the second transition state in the aqueous cleavage of the Si-H bond of Si(SiH3)(OH)2-H (a cluster model of silicon) by HF with H3O⁺, 3 further explicit waters, etchant at 1 mol/L, its parts already together, associative path; at this point: Si-H breaks and 2 H transfers by ωB97M-V/SMD//B3LYP-D4 -> Wiberg bond order between the central Si and the leaving H 0.36, net atomic charge of the silicon centre from intrinsic atomic orbitals 1.46 e, leaving H atom charge (IAO) -0.29 e
bare Ir(111), band of the bend of SiH bonded to Cl and two Ir (the higher in wavenumber of 2 such; one mode per cell) at the reacting site before the step SiH2Cl* → SiH2* + Cl* (earlier: SiH2Cl2 dissociates at its bond to Cl), 1.0 nm² cell by PBEsol (remark: not checked against measurements; one H had left the Si atom beforehand, which the equation doesn't show) -> infrared intensity per cell for polarization perpendicular to the surface 7.7 km/mol
Pd/Pt(100) (single adatom) by transition-state theory on PBEsol with r2SCAN+rVV10's prefactor (remark: the same calculation in r2SCAN+rVV10 missed its lab check on barriers; the prefactor is assumed, and may be tenfold off) -> exchange rate per path with a surface atom at 25 °C 0.22 s⁻¹, exchange rate per path with a surface atom at 100 °C 92 s⁻¹, exchange rate per path with a surface atom at 250 °C 92000 s⁻¹, exchange rate per path with a surface atom at 400 °C 4.2e+06 s⁻¹
P-4m2 phase of Si$_3$Ge with antimony substituted for 0.521% of its silicon atoms (1.9×10²⁰ dopants per cm³), ordered-alloy crystal, periodically repeated neutral dopant, C2v site next to 2 Si and 2 Ge, fixed undoped r2SCAN cell, no spin–orbit coupling by LAK on r2SCAN geometries (remark: not checked against measurements; another form is close in energy, and other methods may prefer it) -> ε$_F$ − ε$_c$ for rigid undoped-host bands at matched electron concentration 0.202 eV, D(E$_F$) for rigid bands of the pure host at matched electron density 2.4e+21 per eV per cm³
bare ZnS(110) (zinc-blende phase), etch step *Zn + *SH + HCl(g) → *Zn-Cl + H2S(g) (HCl turning SH into H2S; once the site has reacted with 1 HCl), 1.22 nm^2 surface supercell by ωB97M-V//r2SCAN+rVV10 (remark: not checked against measurements) -> pre-reaction adsorption energy, negative for a bound state -0.55 eV, ΔE (separated reactants → separated products) 0.27 eV
the reaction SiClCH3* → SiCH3* + Cl* on Si/Ti-terminated Ti5Si3(0001) by harmonic transition-state theory on r2SCAN+rVV10//rev-vdW-DF2 (remark: the same calculation in rev-vdW-DF2 missed its lab check on barriers; run without spin, with rev-vdW-DF2's change with spin added; the program warned about an electronic state; the barrier may be too low, as DFT didn't follow the whole path; the saddle is mainly another motion than the bond's breaking) -> lg(k$_{fwd}$/s⁻¹) at 200 °C 11.0, lg(k$_{fwd}$/s⁻¹) at 300 °C 11.5, lg(k$_{fwd}$/s⁻¹) at 400 °C 11.8, log10 of the backward rate constant in site⁻¹ s⁻¹ at 300 °C and unit coverages 1.5
MeOH adsorbed on bare diamond(100), with symmetric dimers (2×1), molecular adsorption, coverage 0.99 nm⁻² by r2SCAN+rVV10 (remark: a lower magnetic state wasn't used; at best metastable, as a reacted form is lower in r2SCAN+rVV10) -> E$_{def}$,surf 0.01 eV, adsorbate preparation energy 0.00 eV, interaction energy of the deformed adsorbate and surface -0.40 eV, E$_c$^nl contribution to E$_{ads}$ -0.20 eV, change in zero-point energy upon adsorption 0.03 eV, highest harmonic wavenumber of the adsorbate 3777 cm-1
vitreous La$_2$O$_3$, reaction La-O + NH3 → La-NH2 + H-O of one molecule with one La-O bond, for one 2.36 Å La–O linkage taken as typical, its attacked La having 6 bonds to O and its outgoing O bridging 4 La at 100°, 120° and 133° to the linkage by rev-vdW-DF2 on r2SCAN+rVV10 geometries (remark: barely checked against measurements; a learned potential made the glass; other bonds change too; probably about 0.2 eV too low, to judge by coupled cluster on molecules; the search is unsure in glasses with a metal; the attacked bond doesn't fully break; a higher saddle may lie on the way) -> energy of the transition state with respect to the separated reactants (free molecule and glass) 1.15 eV
a-GaZnO (Ga:Zn = 1:1), O atom (bonded to 2 Ga and 1 Zn at 1.81 to 1.94 Å), melt-quench model no. 8, without defects by HSE06 on r2SCAN geometries (remark: such values missed their lab check; a learned potential made the glass) -> ¹⁷O C_Q 4.53 MHz
titanium disilicide in Fddd, unsupported (111) film with a thickness of 0.87 nm, made, a < b < c setting, 14 atomic layers, Si-terminated on both faces with the cut 0.28 Å above the next Si layer, ordered O adlayer of 4.4 atoms/nm² on the top face, 300 K, current along [1-10] by RPBE on rescaled r2SCAN geometries (remark: not checked against measurements; partly reconstructed from the ideal cut) -> width-normalized ballistic conductance at ΔE$_F$ = -0.2 eV 4.97 G₀/nm, width-normalized ballistic conductance at ΔE$_F$ = -0.1 eV 5.04 G₀/nm, width-normalized ballistic conductance at ΔE$_F$ = +0.1 eV 3.43 G₀/nm, width-normalized ballistic conductance at ΔE$_F$ = +0.2 eV 3.49 G₀/nm
sapphire (alumina), Cl$_{\mathrm{O}}$–Ge$_{\mathrm{Al}}$, charge +1, spin 1/2, about C1 symmetry, nucleus: Ge with 5 O at 1.83 to 2.21 Å and 1 Cl at 2.38 Å, part of the defect and with the most spin by PBEsol on HSE06 geometries (remark: this charge is never the stable one) -> ⁷³Ge NQCC (eQV_zz/h) 33.6 MHz, net spin within the atom's Voronoi cell 0.361 electrons
bare Ru(0001), band of the Ru-O stretch of O bonded to Mo and Ru (the lower in wavenumber of 2 such; one mode per cell) at the reacting site before the step MoO2Cl* → MoO2* + Cl* (earlier: MoO2Cl2 dissociates at its bond to Cl), 1.0 nm² cell by r2SCAN+rVV10 (remark: not checked against measurements) -> infrared intensity per cell for polarization perpendicular to the surface 0.5 km/mol
Al–N bond cleavage in Al(NH$_2$)$_2$(NH$_3$)-NHAl(NH$_2$)$_2$(NH$_3$) (a cluster model of AlN) by HF$_2$⁻ in aqueous solution, 3 additional explicit waters, etchant concentration 1 mol/L, via initial coordination of the entering group to the metal by r2SCAN-D4/SMD//B3LYP-D4 (remark: this method missed its lab check; includes the metal's uptake of water; the metal may hold too few waters; forms with a further bridge, which can be much lower, were left out) -> relative Gibbs energy of the pre-reactive complex (25 °C, separated reactants as zero) -205.5 kJ mol⁻¹, G(TS1) − G(separated reactants) for Al–F formation at 25 °C -176.3 kJ mol⁻¹, Gibbs free energy of the intermediate (bond intact, new non-water ligand on the metal) relative to the separated reactants at 25 °C -217.0 kJ mol⁻¹, ΔG$_{TS2}$ relative to the free reactants (Al-N breaking, T = 25 °C) -171.7 kJ mol⁻¹, ΔG of the product complex vs. separated reactants (25 °C) -238.2 kJ mol⁻¹
(101) surface of α-cristobalite SiO$_2$ with 4.9 Q³ silanols/nm², band of the O-H stretch of OH bonded to Si (mixed with the O-H stretch of weakly hydrogen-bonded OH bonded to Si; one mode per cell) at the reacting site after the step O-SiMe3* + AlMe3 → O-AlMe2* + SiMe4 (earlier: SiMe3(NMe2) binds at O-H and loses NMe2 as HNMe2), supercell cross-section 1.6 nm² by PBEsol (remark: such values missed their lab check in r2SCAN+rVV10; the product may have lower forms) -> ν̃_harm 3629 cm-1
a-GaZnO (Ga:Zn = 1:2), O atom (bonded to 3 Ga at 1.81 to 2.03 Å), melt-quench model no. 5, without defects by HSE06 on r2SCAN geometries (remark: such values missed their lab check; a learned potential made the glass; the sign means little, as η is near 1) -> ¹⁷O C_Q 4.21 MHz
a-InZnO (In:Zn = 1:2), O atom (bonded to 1 In and 3 Zn; 3.18 Å from the defect) at an O vacancy (charge +2; the missing O was bonded to 2 In and 2 Zn; nearest metals In at 2.2 Å, Zn at 2.2 Å, In at 2.3 Å, Zn at 2.8 Å and Zn at 3.4 Å) by HSE06 on r2SCAN geometries (remark: such values missed their lab check; a learned potential made the glass; the sign means little, as η is near 1) -> ¹⁷O C_Q -2.46 MHz
all-amorphous Al$_2$O$_3$-on-SiO$_2$ stack, O atom (bonded to 1 H at 1.01 Å and 2 Al at 1.75 to 1.85 Å; bonded to the added H; 2.3 Å into the amorphous Al2O3 from the interface) at an O vacancy with added 2 H (charge +4; 2.0 Å into the amorphous Al2O3 from the interface) in a stack by HSE06 ΔSCF (remark: atoms' shifts narrowly missed their lab check; one small model of the interface; includes a wider rearrangement of the stack; an unsure alignment; atoms move off their sites; the passivant doesn't stay bonded at the defect) -> O 1s BE shift vs. the same atom without the defect 3.85 eV
(110) surface of silicon with every outermost atom terminated by a single hydrogen atom, etch step (*Si)(*SiH)Si(OH)2 + HF(g) → (*Si)SiF(OH)2 + *SiH2 (HF breaking the Si-Si chain bond; once the site has reacted with 1 H2O), supercell cross-section 1.25 nm² by transition-state theory on RPBE//r2SCAN+rVV10 (remark: r2SCAN+rVV10 missed its lab check on barriers) -> log₁₀ of the barrier-crossing rate (s⁻¹ per free site) from the gas phase at 25 °C and 1 Torr -20.2, log₁₀ of the barrier-crossing rate (s⁻¹ per free site) from the gas phase at 250 °C and 1 Torr -10.4, log₁₀ of the barrier-crossing rate (s⁻¹ per free site) from the gas phase at 600 °C and 1 Torr -5.0, log10 k (k in s⁻¹, reaction from the adsorbed state, 25 °C) -14.2, log10 k (k in s⁻¹, reaction from the adsorbed state, 250 °C) -2.7
(La, Ta) co-doped monoclinic HfO$_2$ (P21/c) with 6.25% La and 6.25% Ta on the cation sites, film constrained in plane to the (001) net of the polar phase, biaxially strained by -2%, own lowest-energy orientation, alloy modeled by one Hf$_{28}$La$_2$Ta$_2$O$_{64}$ SQS by r2SCAN+rVV10 -> effective coordination number around La 6.5, mean bond length around La 2.323 Å, mean bond length around Hf 2.109 Å, mean bond length around Ta 2.024 Å
elementary step SiH$_3$CH$_3$* → SiH$_2$CH$_3$* + H* on NiSi(111) (Ni/Si termination, CO precoverage 8.6 nm⁻²), cell cross-section 1.16 nm^2 by RPBE//rev-vdW-DF2 (remark: the surface itself rearranges) -> apparent activation energy relative to the gas-phase reactant 1.80 eV, transition-state energy relative to that on the clean surface, both referenced to the gas phase 1.32 eV
(10-10) face of AlN whose topmost Al atoms each carry one OH and whose topmost N atoms each carry one H, band of the O-H stretch of weakly hydrogen-bonded OH bonded to Al (one mode per cell) at the reacting site after the step O-H* + SiMe3(NMe2) → O-SiMe3* + HNMe2, supercell cross-section 0.9 nm² by r2SCAN+rVV10 (remark: the product may have lower forms) -> mean bond length ⟨r⟩ of the stretching bonds 0.961 Å, Cartesian force constant of the bonded pair projected onto the bond axis 49.5 eV/Å², H···C hydrogen bond distance 2.34 Å
c-indium oxide, Co$_{\mathrm{In}}$ center, charge -1, spin 3/2, on the In site with 6 O at a mean 2.19 Å, about C2 symmetry, nucleus: O with 1 Co at 2.09 Å and 3 In at 2.16 to 2.19 Å, 2.09 Å from the atom with the most spin, mean of 2 alike by HSE06 -> PAW-sphere p spin population of the atom 0.027 electrons
tetragonal SrTiO3 in I4/mcm, Cd on Ti's site, net spin 1 μB at charge +1 and 0 μB at charge 0, in a metastable form at charge 0 by HSE06 (remark: depends on the cell's size; may include a distortion of the host itself; from an extrapolated curve; such values missed their lab check) -> Franck–Condon energy E$_{FC}$ in final charge state +1, from the ground-state geometry of initial charge state 0 1.31 eV, Huang-Rhys parameter for charge state +1, from the relaxed geometry of charge state 0 36
rhombohedral lithium niobate in R3c, Fe$_{\mathrm{Nb}}$ center, Δμ$_i$ = 0 for all elements, relative to the elemental phases by rev-vdW-DF2 with HSE06 band edges (remark: not checked against measurements) -> defect formation energy with E$_F$ halfway between the VBM and CBM 6.83 eV, equilibrium charge state for a mid-gap Fermi level -1 e
Ta in Im-3m, randomly placed Zr atoms on Ta sites, 3.0 per 100 lattice sites by PBEsol -> DOS at E$_F$ 1.3 states/(eV atom)
cubic yttrium oxide, yttrium-vacancy-assisted migration of yttrium-site magnesium, path: the lowest for long-range travel, charge -4 by PBEsol (remark: the pair may not be bound; a rival form or path lies close; not checked against measurements) -> activation volume for migration (positive when the barrier increases with pressure) -4.2 Å³, lowest slope of migration energy vs. tensile biaxial strain in the (001) plane among hop orientations -36 meV/%, dE_m/dε for in-plane biaxial strain, (001) plane (ε > 0 in tension, max. over orientations) 186 meV/%, smallest signed change in migration barrier per unit tensile strain over all orientations, uniaxial stress along [110] -51 meV/%, largest (most positive) strain coefficient of the migration energy among orientations, under uniaxial tension along [110] 100 meV/%
gaseous BH3(NMe3), name: trihydrido(trimethylamine)boron by binary-encounter-Bethe (BEB) theory on G0W0 levels//ωB97X-D3(BJ) (remark: not checked against measurements) -> total EI cross section (100 eV) 14.1 Å², total EI cross section (200 eV) 11.0 Å², total EI cross section (500 eV) 6.42 Å², total EI cross section (1000 eV) 3.87 Å²
monoclinic ZrO2 in P21/c, C on O's site next to Si on Zr's site, charge -1, spin 1/2, on the O site with 4 Zr at a mean 2.21 Å, about C1 symmetry, nucleus: Zr with 6 O at 2.07 to 2.31 Å and 1 C at 2.57 Å, 2.57 Å from the atom with the most spin by DD-PBE0 on HSE06 geometries (remark: this charge is never the stable one) -> ⁹¹Zr quadrupole coupling constant C$_Q$ -30.5 MHz, net spin within the atom's Voronoi cell 0.017 electrons
amorphous Ga-Zn oxide (Ga:Zn = 5:1), O atom (bonded to 3 Ga; 2.81 Å from the defect) at an O vacancy (charge +2; the missing O was bonded to 3 Ga; nearest metals Ga at 1.9 Å, Ga at 2.2 Å, Ga at 2.3 Å, Ga at 3.0 Å and Ga at 3.5 Å) by r²SCAN (remark: such values missed their lab check; a learned potential made the glass) -> ¹⁷O C_Q 4.48 MHz, EFG asymmetry parameter η 0.60
H-terminated Ge(100)-(2×1) (one H per dimer atom), etch step (*Ge)2(*GeH)Ge• + CH3Cl(g) → (*Ge)2(*GeH)GeCl + CH3(g) (the dangling bond taking Cl from CH3Cl), supercell cross-section 1.28 nm² by r2SCAN+rVV10 -> change in surface-normal dipole per cell at the TS vs. the pre-reaction surface (outward positive) 0.14 e Å, Hirshfeld charge of the reacting Ge in the TS 0.07 e, Hirshfeld charge of the reacting C in the TS -0.09 e, Hirshfeld charge of the reacting Cl in the TS -0.10 e, change in outward dipole moment per cell after the reaction step and removal of any gaseous product, relative to the surface before the step -0.20 e Å
second transition state in the aqueous cleavage of the Sn-N bond of Sn(OH)$_3$-NHSn(OH)$_3$ (a cluster model of the oxidised surface of a nitride of Sn) by HF, 3 further explicit waters, etchant at 1 mol/L, a path on which the metal first binds the new group; at this point: Sn-N breaks and H transfer by ωB97M-V/SMD//B3LYP-D4 -> Wiberg bond order between the central Sn and the leaving N 0.06, net atomic charge of the tin centre from intrinsic atomic orbitals 1.99 e, leaving N atom charge (IAO) -0.99 e
C interstitial at the asymmetric Σ27 (1 -4 1)/(-11 -4 5) grain boundary in bcc W (θ = 35.4°), position 26 in the MLIP stability order of 77 sites (most stable = 1), coverage of 0.78 solute atoms per nm² by LAK + Landauer transport (remark: the same calculation in r2SCAN missed its lab check on pure metals' clean boundaries) -> solute-induced increase in specific grain boundary resistance 0.093 fΩ m², specific resistance 1.75 fΩ m², mean reflection coefficient for electrons arriving from the (1 -4 1) grain 57.5 %, mean reflection coefficient for electrons arriving from the (-11 -4 5) grain 55.9 %, G/A (Landauer) 0.3243 ×10¹⁵ S/m²